First-principles data

compound, symmetry, case, functional, remark, result
Ge2InNbO6, Amm2, -, AM05, doubtful: it includes the strain energy of another functional's geometry, formation enthalpy -1.77 eV/atom
BiSb3S2Te4, R3m, -1.2% biaxial strain in the (001) plane, HSE06 hybrid DFT, "doubtful: the step to a band edge, which was taken from another method's bands, may not hold here", theoretical band gap 0.00 eV
GeSi3O8, Cmmm, +1.6% equibiaxial strain in (001), rev-vdW-DF2, -, orientationally averaged effective hole mass (harmonic average) 1.391 m_e
Hf2Ti2S4TeSe3, -, "2D slab, -0.75% uniaxial strain along the shortest lattice vector", DFT (PBEsol), -, strain energy 0.529 meV per atom; uniaxial stress (tension positive) -0.550 N/m
BaSrMo2O6, P4/mmm, -1% equibiaxial strain in (110), DFT (PBEsol), -, mean in-plane normal stress in the tension-positive convention -3.672 GPa
TaNbN2, P-6m2, -, DFT (PBE), -, lowest zone-center optical phonon frequency (negative if imaginary) 141.4 1/cm
W2SSe3, C2/m, strained +4.5% in shear between [010] and [100], rev-vdW-DF2, doubtful, average electron effective mass 0.50 m_e
iron disilicide, P4/mmm, -, DFT (PBE), -, density of states within about 0.2 eV of the Fermi energy 0.379 states/eV per atom; average vF 2.318 10⁵ m/s